Calculated properties

We ran N12 on Li2TlRhO4 [P2/m] and found that its harmonic mean of the directional hole effective masses is 1.385 m0.
When TiIrZnAl [F-43m] is calculated with r²SCAN+D3(BJ)-ATM, the harmonic mean of the directional hole effective masses is 0.625 m0.
When Ag2SrSnCl6 [R3] is calculated with PBEsol (remark: doubtful), the harmonic mean of the directional hole effective masses is 1.312 m0.
When MgYNO [P4/mmm] is calculated with r2SCAN (remark: doubtful), the harmonic mean of the directional hole effective masses is 0.367 m0.
We ran r2SCAN on Sr4MgCdP2As2 [Pm] and found that its harmonic mean of the directional hole effective masses is 0.361 m0.
When Ba2Y2Ag2S4TeSe [Amm2] is calculated with PBEsol (remark: doubtful), the harmonic mean of the directional hole effective masses is 0.510 m0.
When YTaN2O [Fmm2] is calculated with LDA (remark: doubtful), the harmonic mean of the directional hole effective masses is 0.445 m0.
When SrPbWMoO8 [I-4] is calculated with mBJ, the harmonic mean of the directional hole effective masses is 2.056 m0.